compound  space group  case  functional  theoretical energy band gap [eV]
chalcopyrite CuTlSe2  -  -2.25% biaxial strain in the (110) plane  PBE+D3(BJ)  0.00
CuInPCl  P2/m, monoclinic  at 3 GPa  r2SCAN+D3(BJ)  0.00
Ta3Nb4Ru7  P4mm, tetragonal  +2.25% biaxial strain in the (001) plane, other dimensions held  DFT (PBE)  0.00
BaPbZr2O6  Pmm2  +3% biaxial strain in the (001) plane  HSE06@PBE  4.54